Within DFT-r2SCAN, Zr6MoTe2 (P-62m) is found to have a 5p orbital population per Te atom (occupied states) of 4.2 and a centre of gravity of the occupied Te 5p states with respect to the Fermi energy of -5.11 eV.
NaAgZrTe3 (P21/m) was studied in r²SCAN+rVV10, where its 4d orbital population per Ag atom (occupied states) equals 9.8, its occupied Ag 4d band center relative to the valence band maximum equals -4.79 eV, its 4d orbital population per Zr atom (occupied states) equals 2.8, its occupied Zr 4d band center relative to the valence band maximum equals -2.80 eV, its 5s orbital population per Te atom (occupied states) equals 1.8 and its occupied Te 5s band center relative to the valence band maximum equals -11.16 eV.
Within DFT-r2SCAN, Sc2MnCo2 (Immm) is found to have a 3d orbital population per Sc atom (occupied states) of 1.9, a centre of gravity of the occupied Sc 3d states with respect to the Fermi energy of -1.85 eV, a 3d orbital population per Mn atom (occupied states) of 5.7, a centre of gravity of the occupied Mn 3d states with respect to the Fermi energy of -2.50 eV, a 3d orbital population per Co atom (occupied states) of 8.0 and a centre of gravity of the occupied Co 3d states with respect to the Fermi energy of -1.80 eV.
Sr2Au3InAl4 (P-4m2) was studied in DFT-r2SCAN, where its 5d orbital population per Au atom (occupied states) equals 9.6, its centre of gravity of the occupied Au 5d states with respect to the Fermi energy equals -5.31 eV, its 5s orbital population per In atom (occupied states) equals 1.1, its centre of gravity of the occupied In 5s states with respect to the Fermi energy equals -6.16 eV, its 5p orbital population per In atom (occupied states) equals 2.5 and its centre of gravity of the occupied In 5p states with respect to the Fermi energy equals -3.21 eV.
Within DFT-r2SCAN, Pd4PtCu (P2/m) is found to have a 4d orbital population per Pd atom (occupied states) of 9.3, a centre of gravity of the occupied Pd 4d states with respect to the Fermi energy of -2.65 eV, a 5d orbital population per Pt atom (occupied states) of 9.0, a centre of gravity of the occupied Pt 5d states with respect to the Fermi energy of -3.12 eV, a 3d orbital population per Cu atom (occupied states) of 9.8 and a centre of gravity of the occupied Cu 3d states with respect to the Fermi energy of -1.99 eV.
InAlCrF6 (C2) was studied in r²SCAN+U, where its 5s orbital population per In atom (occupied states) equals 1.9, its occupied In 5s band center relative to the valence band maximum equals -2.44 eV, its 5p orbital population per In atom (occupied states) equals 0.3, its occupied In 5p band center relative to the valence band maximum equals -6.12 eV, its 3p orbital population per Al atom (occupied states) equals 0.5 and its occupied Al 3p band center relative to the valence band maximum equals -7.20 eV.
Within DFT-r2SCAN, Pd4InAl3 (R3) is found to have a 3p orbital population per Al atom (occupied states) of 2.1 and a centre of gravity of the occupied Al 3p states with respect to the Fermi energy of -3.77 eV.
Within r²SCAN+rVV10, Ba(AsF6)2 (P1) is found to have a 5p orbital population per Ba atom (occupied states) of 6.0, an occupied Ba 5p band center relative to the valence band maximum of -8.49 eV, a 4s orbital population per As atom (occupied states) of 0.6, an occupied As 4s band center relative to the valence band maximum of -8.22 eV, a 4p orbital population per As atom (occupied states) of 0.9 and an occupied As 4p band center relative to the valence band maximum of -4.46 eV.
Within r²SCAN+rVV10, C12H8N2O4Pd (P2_1/c) is found to have a 2p orbital population per N atom (occupied states) of 3.4, an occupied N 2p band center relative to the valence band maximum of -5.66 eV, a 1s orbital population per H atom (occupied states) of 0.7, an occupied H 1s band center relative to the valence band maximum of -6.30 eV, a 4d orbital population per Pd atom (occupied states) of 8.6 and an occupied Pd 4d band center relative to the valence band maximum of -1.88 eV.
Within DFT-r2SCAN, Cs3GdF6 (I4/m) is found to have a 5p orbital population per Cs atom (occupied states) of 5.9, an occupied Cs 5p band center relative to the valence band maximum of -5.44 eV, a 5d orbital population per Gd atom (occupied states) of 1.0, an occupied Gd 5d band center relative to the valence band maximum of -1.94 eV, a 4f orbital population per Gd atom (occupied states) of 7.1 and an occupied Gd 4f band center relative to the valence band maximum of -0.66 eV.
Sr2Au7Ga12 (P-3) was studied in DFT-r2SCAN, where its 5d orbital population per Au atom (occupied states) equals 9.5, its centre of gravity of the occupied Au 5d states with respect to the Fermi energy equals -5.41 eV, its 4s orbital population per Ga atom (occupied states) equals 1.3, its centre of gravity of the occupied Ga 4s states with respect to the Fermi energy equals -6.12 eV, its 4p orbital population per Ga atom (occupied states) equals 2.2 and its centre of gravity of the occupied Ga 4p states with respect to the Fermi energy equals -3.77 eV.
Sc6Ni2Sn (Immm) was studied in DFT-r2SCAN, where its 5p orbital population per Sn atom (occupied states) equals 3.5 and its centre of gravity of the occupied Sn 5p states with respect to the Fermi energy equals -2.72 eV.
Within DFT-r2SCAN, YNi2Si2 (P4/nmm) is found to have a 4d orbital population per Y atom (occupied states) of 2.3, a centre of gravity of the occupied Y 4d states with respect to the Fermi energy of -2.93 eV, a 3d orbital population per Ni atom (occupied states) of 8.9, a centre of gravity of the occupied Ni 3d states with respect to the Fermi energy of -2.44 eV, a 3p orbital population per Si atom (occupied states) of 3.0 and a centre of gravity of the occupied Si 3p states with respect to the Fermi energy of -3.67 eV.
Within DFT-r2SCAN, LaZn3P3 (P6_3/m) is found to have a 5d orbital population per La atom (occupied states) of 2.0, a 4f orbital population per La atom (occupied states) of 0.3, an occupied La 4f band center relative to the valence band maximum of -1.90 eV, a 3d orbital population per Zn atom (occupied states) of 10, an occupied Zn 3d band center relative to the valence band maximum of -7.35 eV and a 3p orbital population per P atom (occupied states) of 4.4.
YNi4P2 (P4_2/mnm) was studied in DFT-r2SCAN, where its 4d orbital population per Y atom (occupied states) equals 2.4, its 3d orbital population per Ni atom (occupied states) equals 8.8, its centre of gravity of the occupied Ni 3d states with respect to the Fermi energy equals -2.16 eV, its 3p orbital population per P atom (occupied states) equals 3.8 and its centre of gravity of the occupied P 3p states with respect to the Fermi energy equals -5.01 eV.
Y6CoI10 (P-1) was studied in r²SCAN+rVV10, where its 4d orbital population per Y atom (occupied states) equals 2.0, its occupied Y 4d band center relative to the valence band maximum equals -2.70 eV, its 3d orbital population per Co atom (occupied states) equals 7.8, its occupied Co 3d band center relative to the valence band maximum equals -1.77 eV, its 5p orbital population per I atom (occupied states) equals 5.3 and its occupied I 5p band center relative to the valence band maximum equals -3.99 eV.
Within r²SCAN+rVV10, Cs4SnGeS6 (Cm) is found to have a 5p orbital population per Cs atom (occupied states) of 6.0, an occupied Cs 5p band center relative to the valence band maximum of -7.35 eV, a 5s orbital population per Sn atom (occupied states) of 1.1, an occupied Sn 5s band center relative to the valence band maximum of -7.80 eV, a 5p orbital population per Sn atom (occupied states) of 2.0 and a 4s orbital population per Ge atom (occupied states) of 1.2.
Within r²SCAN+rVV10, C8H4IO3Re (P2_12_12_1) is found to have a 2p orbital population per O atom (occupied states) of 4.4, an occupied O 2p band center relative to the valence band maximum of -5.65 eV, a 5p orbital population per I atom (occupied states) of 4.9 and an occupied I 5p band center relative to the valence band maximum of -1.53 eV.
Within DFT-r2SCAN, Au2SiSb (R-3m) is found to have a 5p orbital population per Sb atom (occupied states) of 3.3 and a centre of gravity of the occupied Sb 5p states with respect to the Fermi energy of -3.48 eV.
Y8In2Ga (C2/m) was studied in DFT-r2SCAN, where its 4s orbital population per Ga atom (occupied states) equals 1.2, its centre of gravity of the occupied Ga 4s states with respect to the Fermi energy equals -6.38 eV, its 4p orbital population per Ga atom (occupied states) equals 2.6 and its centre of gravity of the occupied Ga 4p states with respect to the Fermi energy equals -1.76 eV.
Within DFT-r2SCAN, Ba2Pt6AsP (R-3m) is found to have a 5p orbital population per Ba atom (occupied states) of 6.0, a centre of gravity of the occupied Ba 5p states with respect to the Fermi energy of -13.50 eV, a 5d orbital population per Pt atom (occupied states) of 9.1, a centre of gravity of the occupied Pt 5d states with respect to the Fermi energy of -3.30 eV, a 4s orbital population per As atom (occupied states) of 1.6 and a centre of gravity of the occupied As 4s states with respect to the Fermi energy of -12.63 eV.
Within DFT-r2SCAN, Rh5Pt4Ga4 (I4/m) is found to have a 4p orbital population per Ga atom (occupied states) of 2.1 and a centre of gravity of the occupied Ga 4p states with respect to the Fermi energy of -4.30 eV.
Within DFT-r2SCAN, Cu7Ag (Fmmm) is found to have a 3d orbital population per Cu atom (occupied states) of 9.8, a centre of gravity of the occupied Cu 3d states with respect to the Fermi energy of -2.90 eV, a 4d orbital population per Ag atom (occupied states) of 9.8 and a centre of gravity of the occupied Ag 4d states with respect to the Fermi energy of -5.52 eV.
Within DFT-r2SCAN, Sr3Ag9Al2 (Immm) is found to have a 4d orbital population per Ag atom (occupied states) of 9.9, a centre of gravity of the occupied Ag 4d states with respect to the Fermi energy of -4.98 eV, a 3p orbital population per Al atom (occupied states) of 2.7 and a centre of gravity of the occupied Al 3p states with respect to the Fermi energy of -2.62 eV.
Within DFT-r2SCAN, Na2Cr2SnSe6 (C2/m) is found to have a 3d orbital population per Cr atom (occupied states) of 4.7, an occupied Cr 3d band center relative to the valence band maximum of -1.83 eV, a 5s orbital population per Sn atom (occupied states) of 1.3, an occupied Sn 5s band center relative to the valence band maximum of -7.60 eV, a 5p orbital population per Sn atom (occupied states) of 2.0 and a 4p orbital population per Se atom (occupied states) of 4.7.
Within DFT-r2SCAN, Ag2BiF5 (Pnma) is found to have a 4d orbital population per Ag atom (occupied states) of 9.9, an occupied Ag 4d band center relative to the valence band maximum of -0.75 eV, a 6s orbital population per Bi atom (occupied states) of 1.9, an occupied Bi 6s band center relative to the valence band maximum of -8.11 eV, a 6p orbital population per Bi atom (occupied states) of 1.0 and an occupied Bi 6p band center relative to the valence band maximum of -5.09 eV.
Within DFT-r2SCAN, Sr2Au6Ge3 (P-62m) is found to have a 5d orbital population per Au atom (occupied states) of 9.7, a centre of gravity of the occupied Au 5d states with respect to the Fermi energy of -4.80 eV, a 4s orbital population per Ge atom (occupied states) of 1.6, a centre of gravity of the occupied Ge 4s states with respect to the Fermi energy of -8.92 eV, a 4p orbital population per Ge atom (occupied states) of 3.3 and a centre of gravity of the occupied Ge 4p states with respect to the Fermi energy of -3.43 eV.
BiScIn2O6 (R3) was studied in DFT-r2SCAN, where its 6s orbital population per Bi atom (occupied states) equals 1.8, its occupied Bi 6s band center relative to the valence band maximum equals -8.13 eV, its 6p orbital population per Bi atom (occupied states) equals 1.3, its occupied Bi 6p band center relative to the valence band maximum equals -3.89 eV, its 3d orbital population per Sc atom (occupied states) equals 1.1 and its occupied Sc 3d band center relative to the valence band maximum equals -3.06 eV.
SrCa2CoF8 (P2/m) was studied in r²SCAN+U, where its 3d orbital population per Co atom (occupied states) equals 7.1, its occupied Co 3d band center relative to the valence band maximum equals -1.92 eV, its 2p orbital population per F atom (occupied states) equals 5.8 and its occupied F 2p band center relative to the valence band maximum equals -2.72 eV.
Within r²SCAN+U, CuMn2CrO6 (P1) is found to have a 2p orbital population per O atom (occupied states) of 5.0 and an occupied O 2p band center relative to the valence band maximum of -4.16 eV.
FePdPtAu (P4mm) was studied in DFT-r2SCAN, where its 5d orbital population per Au atom (occupied states) equals 9.7 and its centre of gravity of the occupied Au 5d states with respect to the Fermi energy equals -4.09 eV.
C12H15N3O7S (P2_1) was studied in r²SCAN+rVV10, where its 2p orbital population per C atom (occupied states) equals 2.6, its occupied C 2p band center relative to the valence band maximum equals -5.51 eV, its 1s orbital population per H atom (occupied states) equals 0.5, its occupied H 1s band center relative to the valence band maximum equals -7.26 eV, its 2p orbital population per O atom (occupied states) equals 4.7 and its occupied O 2p band center relative to the valence band maximum equals -4.57 eV.